Computed values

Sr₃Cr₂O₈ (strontium chromium oxide) (space group No. 1) by r²SCAN+U shifted to the HSE06 gap -> computed optical absorption onset relative to Eg 0.07 eV, photon energy at which the direct absorption coefficient reaches 10 μm⁻¹ 2.50 eV, 589 nm absorption coefficient due to k-conserving transitions 0.00 per μm, η_max of an ideal 0.5 μm thick solar cell (direct transitions only) 10.6 %
NiVO(PO₄)₂ (space group No. 62) by r²SCAN+U shifted to the HSE06 gap -> computed optical absorption onset relative to Eg 0.00 eV, photon energy at which the direct absorption coefficient reaches 10 μm⁻¹ 1.92 eV, 589 nm absorption coefficient due to k-conserving transitions 8.4 per μm, η_max of an ideal 0.5 μm thick solar cell (direct transitions only) 31.9 %